{"compound": "CaBa5", "space_group": "#189", "method": "HISS", "calculated band-gap energy [eV]": 0.00}
{"compound": "Zr3N4 (11-20) surface", "space_group": "#166", "system": "film 8.5 angstroms in thickness", "method": "PBEsol", "electron affinity (EA) [eV]": 2.47}
{"compound": "HgMg2S3 (010) surface", "space_group": "#43", "system": "film 18.2 angstroms in thickness", "method": "optB88-vdW", "E_vac − E_VBM [eV]": 6.49}
{"compound": "Sc6ON4", "space_group": "#12", "method": "SevenNet-l3i5 (machine-learned potential)", "formation energy [eV per atom]": -1.99}
{"compound": "AlSc4YN6", "space_group": "#12", "method": "DD-r²SCANH", "calculated largest gap near E_F [eV]": 1.319, "calculated gap between the highest occupied and lowest unoccupied levels [eV]": 1.319}
{"compound": "RuMoTaTi", "space_group": "#216", "system": "neutral Ta antisite on the Ti site, periodic cell with 32 atoms", "method": "r²SCAN+SOC", "average DOS within approximately ±0.4 eV of the Fermi level [states/eV per atom]": 0.618}
{"compound": "Cu4PdCa2Ge3", "space_group": "#115", "system": "neutral missing Ca atom, vs. pure elements, 30 atoms/cell", "method": "PBEsol", "remark": "doubtful", "energy of formation [eV]": 3.59}
{"compound": "Sb2ScAlO6", "space_group": "#160", "method": "LDA", "remark": "doubtful: it includes the strain energy of another functional's geometry", "formation energy [eV per atom]": -2.54}
{"compound": "Zn5La4Ca (101) surface", "space_group": "#123", "system": "film 10.8 angstroms in thickness", "method": "PBEsol", "remark": "doubtful", "average DOS within approximately ±0.2 eV of the Fermi level [states/eV per atom]": 1.018}
{"compound": "Rh2IrCoTi2", "space_group": "#13", "method": "PBEsol", "mean atomic volume [Å3/atom]": 13.5}
{"compound": "Al7InP2As6", "space_group": "#160", "method": "r²SCAN", "length of lattice vector a [Å]": 4.016, "unit-cell parameter c [Å]": 78.75}
{"compound": "Pb5S3SeTe", "space_group": "Imm2", "system": "(100) surface, 8.5 Å film", "method": "HSE06", "electron affinity (EA) [eV]": 3.36}